Task: estimate the PBEsol0 result for Po substituting for Se (next to 1 Be) in MgBeSe2 [Cm] (1 in 24).
Answer: theoretical max. energy gap near EF 3.768 eV and theoretical HOMO-LUMO gap 3.768 eV

Q: What does HISS+SOC give for the PbClI (100) surface [No. 129] (9.5 Å film)?
A: The EA is 4.30 eV.

Task: estimate the PBEsol result for a Bi-for-Sb substitution (Bi_Sb) in La₃CSb [No. 194] (1 in 6).
Answer: mean density of states in a window of roughly ±0.4 eV centred on EF 0.800 states/eV per atom

Task: estimate the r2SCAN result for SrMg₂Sb₂O₈ [No. 147].
Answer: average volume per atom 17.2 Å³/atom